LAK on r²SCAN geometries gives an In atom (bonded to 5 O and 1 H; to 6 O without the defect; 2.19 Å from the defect) at interstitial H (charge -1; as H on metal; nearest metals Ga at 1.7 Å, In at 2.2 Å, In at 2.8 Å, Ga at 2.9 Å and Ga at 3.1 Å) in a-In-Ga-O (cation ratio In:Ga = 2:1) (remark: such values missed their lab check, which had only other elements; a learned potential made the glass; the structure isn't a minimum in HSE06; usually not the lowest form at this charge) a quadrupole coupling C_Q of ¹¹⁵In of -319 MHz.

HSE06 on r²SCAN geometries gives an In atom (bonded to 5 O and 1 H; to 6 O without the defect; 1.99 Å from the defect) at interstitial H (charge -1; as H on metal; nearest metals In at 1.9 Å, In at 2.0 Å, In at 2.9 Å, In at 3.1 Å and In at 3.3 Å) in amorphous In-Zn oxide (In:Zn = 5:1) (remark: such values missed their lab check, which had only other elements; a learned potential made the glass; usually not the lowest form at this charge; includes a lasting rearrangement of the glass) a quadrupole coupling C_Q of ¹¹⁵In of -170 MHz.